compound & method & zero-point energy change on adsorption [eV] & net Bader charge on the adsorbate [e] & work function change on adsorption (one adsorbate per 1.41 nm²) [eV] & highest harmonic wavenumber of the adsorbate [cm-1] \\
\hline
adsorbed CH$_{3}$F on θ-CuAl$_{2}$(101) with mixed Al/Cu termination & rev-vdW-DF2 & 0.02 & -0.07 & -0.35 & 3047 \\